[r2SCAN] Ba4AgAuO4F2 in C2/m (remark: doubtful): reciprocal of the direction-averaged inverse hole effective mass = 6.406 mₑ